DFT results

| Formula | Space group | Functional | Cohesive energy [eV per atom] | Electronic density of states at the Fermi level N(E_F) [per eV per atom] |
|---|---|---|---|---|
| Zr2Ta3Ga2Ge2 | P2_1/c, #14 | r²SCAN | 6.06 | 0.326 |